First-principles data

| Formula | Space group | Case | Functional | Remark | Result |
|---|---|---|---|---|---|
| GaIn5Sb6 | P2 | neutral missing antimony atom (next to 4 In), cell size N_atoms = 24 | r2SCAN meta-GGA | - | mean outward shift of the defect site's first shell of neighbours -0.271 Å; largest shift of a host atom 0.962 Å |
| AgLa3O6 | P2/m | lutetium replacing lanthanum (6-fold site), 1 in every 12 substituted | PET-OMat-S (machine-learned potential) | - | substitution energy -0.10 eV |
| InMnI3 | C2/m | (110) surface, 8.5 Å film | HSE12 | not the ground state | electron affinity 3.28 eV |
| SnZnSb2 | I-42d | iron replacing tin, 1 in every 8 substituted | r2SCAN meta-GGA | - | net spin moment of the cell 4.001 μB; largest spin moment on one atom 3.450 μB |
| TeSeF | P-1 | 2D slab, 1-layer-thick film | HSE06+D3(BJ) | - | energy of formation -0.61 eV per atom |
| Ga6InP3As4 | P1 | neutral phosphorus on the arsenic site (site 4 of 4), 28-atom supercell, elemental reference states | HSE06 hybrid DFT | doubtful: it includes the strain energy of another functional's geometry | defect formation energy -0.05 eV |
| ScPdP | Pnma | (010) surface, 7.6 Å film | r2SCAN meta-GGA | - | ionization potential 4.19 eV |
| In5NP4 | I-4 | neutral indium on the phosphorus site, 30-atom supercell, elemental reference states | HSE06 hybrid DFT | doubtful: it includes the strain energy of another functional's geometry | defect formation energy 2.92 eV |
| Pt3S2Se2Te2 | C2/m | - | optB88-vdW | - | density of states within about 0.4 eV of the Fermi level 0.261 states/eV per atom |
| TaTiGe | P31m | neutral missing titanium atom, 27-atom supercell, elemental reference states | OFR2 | doubtful: it includes the strain energy of another functional's geometry | defect formation energy 1.30 eV |
| Zn2AgAu2Ca(10-10) slab | P-3m1 | 7.7-Å-thick slab | HSE06 hybrid DFT | - | computed band gap 0.00 eV |
| SmCuO2 | R-3m | (11-20) surface, 3.6 Å film | DFT (PBEsol) | doubtful | density of states within about 0.2 eV of the Fermi level 2.063 states/eV per atom |
| AgYSe2(001) slab | P212121 | 13.6-Å-thick slab | r2SCAN+rVV10+SOC | - | electron affinity 4.48 eV |
| RuCs2Cl5Br | I4mm | neutral missing bromine atom, 36-atom supercell, elemental reference states | DFT (PBEsol) | - | defect formation energy 1.47 eV |
| ordered Ga0.25Al0.75As | P3m1 | neutral gallium on the arsenic site (site 4 of 4), cell size N_atoms = 32 | DFT-LDA | - | largest spin moment on one atom 0.000 μB |
| Cs2UO2Cl4 | C2/m | neutral O vacancy, 36-atom cell | r2SCAN meta-GGA | - | net spin moment of the cell 2 μB; largest spin moment on one atom 1.605 μB |
| InCuPt2 | P4/mmm | - | SCAN | - | computed band gap 0.00 eV |
| ScAsS | P4/nmm | neutral S vacancy, 48-atom cell, from the pure elements | HSE06 hybrid DFT | doubtful: it includes the strain energy of another functional's geometry | defect formation energy 3.51 eV |
| FrAg3S2 | P-3m1 | neutral S vacancy, 36-atom cell, from the pure elements | BEEF-vdW | doubtful: it includes the strain energy of another functional's geometry | defect formation energy 1.96 eV |
| β-KBH4 | - | tin replacing boron, 1 in every 8 substituted | r2SCAN meta-GGA | - | lattice constant a 4.803 Å; lattice constant c 6.668 Å; mean distance from the doped site to its 4 nearest neighbours 1.757 Å; change in volume per atom 7.194 % |
| Co8Ti | I4/mmm | - | PET-OMat-S (machine-learned potential) | - | elastic constant C44 116.0 GPa; Poisson's ratio (Hill average) 0.306; longitudinal speed of sound in a polycrystal 5.804 km/s; transverse speed of sound in a polycrystal 3.070 km/s; elastic Debye temperature 455.6 K |
| Ni2PtRu(110) slab | P4/mmm | 7.4-Å-thick slab | r2SCAN meta-GGA | - | work function 5.12 eV |
| In3ZnBa(100) slab | I4mm | 4.7-Å-thick slab | DFT (PBEsol) | - | work function 3.68 eV |
| Mg2ScZn | P4mm | neutral Zn-on-Mg antisite (12-fold site), 32-atom cell, from the pure elements | DFT (PBEsol) | - | defect formation energy -0.07 eV |